Simulation summary

When the initial uptake of bis(tert-butylimido)bis(dimethylamido)molybdenum after the inhibitor ethanol (100 Pa; a full layer wherever it stays) on bare Mo(110) versus amorphous Si3N4 with 4.3 NH2 and 4.3 NH per nm² (precursor at 10 Pa) is calculated with transition-state theory on optB88-vdW//r2SCAN+rVV10 (no better than guessing on published processes) (remark: r2SCAN+rVV10 missed its lab check on sticking probabilities; first steps on ideal surfaces, not a film's selectivity; one patch of a glass that a learned potential made; the limits are for a further step that takes 1 s or no time; the slab has a lower form; this approach missed its lab check on selectivity; uptake on Mo(110) is rough; uptake on Si3N4 is rough), the minimum log10 ratio of the uptake rate on Mo(110) to that on Si3N4 at 150 °C is -34.2, the minimum log10 ratio of the uptake rate on Mo(110) to that on Si3N4 at 250 °C is -28.1, the minimum log10 ratio of the uptake rate on Mo(110) to that on Si3N4 at 350 °C is -24.1, the upper limit of log10(R_Mo(110)/R_Si3N4) for uptake at 150 °C is -18.1, the upper limit of log10(R_Mo(110)/R_Si3N4) for uptake at 250 °C is -14.9 and the upper limit of log10(R_Mo(110)/R_Si3N4) for uptake at 350 °C is -12.7.